DFT results

Crystal & System & Method & Remark & Indium-115 quadrupole coupling constant eQV_zz/h [MHz] \\
\hline
cubic indium(III) oxide & Bi substitutional on In, charge +1, spin 1/2, on the In site with 6 O at a mean 2.19 Å, about C2 symmetry, nucleus: In with 6 O at 2.12 to 2.26 Å, 3.42 Å from the atom with the most spin, mean of 2 alike & PBEsol on HSE06 geometries & the sign means little, as η is near 1 & -83.0 \\